Task: estimate the DD-PBE0 on HSE06 geometries result for interstitial N in wurtzite GaN (P63mc) (charge +2, spin 1/2, about C1 symmetry, nucleus: Ga with 4 N at 1.89 to 2.05 Å, 2.77 Å from the atom with the most spin) (remark: the isotropic part lacks core polarization).
Answer: ⁶⁹Ga isotropic hyperfine coupling 72.3 MHz and axial hyperfine coupling constant b of ⁶⁹Ga (with A∥ = a + 2b) 21.8 MHz